According to HSE, Zn_Al near the a-Al₂O₃/a-InGaZn₄O₇ interface (z = 0.9 Å into a-Al₂O₃ (z = 0 at interface 1), bonding neighbors: 4 O) (remark: one site in one model; the glass itself may hold the carrier; this method missed its lab check; includes rebonding) has a vertical trap level ET − EV(a-InGaZn₄O₇) for charge 0 → -1 of 2.54 eV, a Franck-Condon relaxation energy in charge state -1 after the vertical transition from 0 of 1.91 eV and a mass-weighted structural difference between the equilibrium geometries in charge states 0 and -1 of 8.9 amu^½ Å.
At the HSE level, oxygen interstitial close to the amorphous HfO₂/amorphous InGaZn₄O₇ interface (1.9 Å from interface 1 in a-HfO₂, coordinated by 2 Hf and 1 O in the +2 charge state and by 4 Hf in the -2 charge state) (remark: one site in one model; a metastable level; this method missed its lab check; includes rebonding) shows a vertical trap level ET − EV(a-InGaZn₄O₇) for charge -1 → -2 of 3.11 eV, a Franck-Condon relaxation energy in charge state -2 after the vertical transition from -1 of 1.71 eV and a mass-weighted structural difference between the equilibrium geometries in charge states -1 and -2 of 5.2 amu^½ Å.